With MACE-MPA-0 (machine-learned potential), we obtain for Cu2Se3 (space group Cmcm) (remark: doubtful: it includes the strain energy of another functional's geometry) an energy of formation of 0.0 eV/atom.
Calculations on AgAu2In intermetallic (space group Cmc21, No. 36) with rev-vdW-DF2 (remark: doubtful: it includes the strain energy of another functional's geometry) yield an energy of formation of -0.1 eV/atom.